Computed values

Calculations on a dilute Ga dopant in cubic YB6 (space group Pm-3m) with DFT-r2SCAN (remark: it replaces Y) yield an enthalpy of solution at saturation of 0.66 eV, a change in volume on solute incorporation of 4.4 Å³ per solute atom and a vacancy–solute binding energy at the most strongly binding neighbor site of -0.33 eV. With DFT-r2SCAN, we obtain for zircon ScVO4(1 1 0) (top layer 2 O, then ScV, from the bulk band edges) a CBM depth below vacuum of 5.2 eV.